Q: What does SOGGA give for Ni6AgBi (P4/mmm)?
A: The volume is 12.5 Å³ per atom.

Q: What does AM05 give for a substitutional silicon impurity at the aluminum site (next to 6 Al, 2 Cu and 6 Ru) in Ru5CuAl6 (C2/m) (1 out of 12)?
A: The density of states within about 0.4 eV of the Fermi level is 0.451 states/eV per atom.